Formula & Space group & Theory & Result \\
\hline
Ta3PtN & P21/m & r2SCAN & atomic volume 14.6 A^3/atom \\
Sc9Sn3C2 & P-3m1, trigonal & r2SCAN & average Bader volume per Sc atom 13.2 Å3; average Bader volume per Sn atom 40.6 Å3; average Bader volume per C atom 17.6 Å3 \\
Cu2GeTe2 & C2/c, monoclinic & r²SCAN+rVV10 & ratio of absorption cross-section to particle volume for a small sphere suspended in water at wavelengths of 400 to 700 nm 13 μm²/μm³; ratio of absorption cross-section to particle volume for a small sphere suspended in water at wavelengths of 700 to 1350 nm 2.0 μm²/μm³ \\
Cr3Ni2Rh6 & P-1 & r2SCAN & atomic volume 13.1 A^3/atom \\